BGaAs2 (space group P-4m2) was studied in PBEsol (remark: without LO-TO splitting), where its highest Γ-point phonon frequency equals 607 1/cm.